{"compound": "Sr₂TiNbO₆", "space_group": "P4/mmm", "system": "neutral oxygen monovacancy (V_{O}) (next to 1 Nb and 1 Ti), 30-atom cell", "method": "DFT-PBEsol", "near-Fermi-level density of states (DOS, window half-width ≈ 0.4 eV) [states/eV per atom]": 0.305}
{"compound": "AuCu3-type YIn3", "space_group": "Pm-3m", "method": "DFT-PBE", "near-Fermi-level density of states (DOS, window half-width ≈ 0.4 eV) [states/eV per atom]": 0.431}